{"formula": "W3Se2Te4", "sg": "P3m1", "case": "+1.6% uniaxial strain along [1-100]", "xc": "LDA", "remark": "doubtful: the gap is so narrow that the bands may be inverted", "conduction-band effective mass [m0]": 0.45}